Simulation summary

Task: estimate the GGA-PBEsol result for PuAl3 (space group Pm-3m).
Answer: density of states N(E) averaged over approximately EF ± 0.4 eV 1.071 states/eV per atom and largest on-site spin moment 4.833 μ_B

Task: estimate the r²SCAN result for Ru2VO6 (space group P42/mnm) (on the lattice of Ta2VO6).
Answer: density of states N(E) averaged over approximately EF ± 0.4 eV 0.786 states/eV per atom, Voigt–Reuss–Hill shear modulus 85.37 GPa, E_Hill 206.8 GPa, elastic stiffness constant C11 192.4 GPa, elastic stiffness constant C12 69.48 GPa and elastic stiffness constant C13 86.82 GPa

Task: estimate the BEEF-vdW result for NbRu3O8 (space group C2/m) (external pressure of 5 GPa).
Answer: density of states N(E) averaged over approximately EF ± 0.4 eV 0.735 states/eV per atom

Task: estimate the r²SCAN result for Ru5Rh (space group C2/m) (biaxially strained by +2.4% in the (001) plane, cell otherwise fixed).
Answer: density of states N(E) averaged over approximately EF ± 0.4 eV 0.938 states/eV per atom and mean in-plane normal stress in the tension-positive convention 16.22 GPa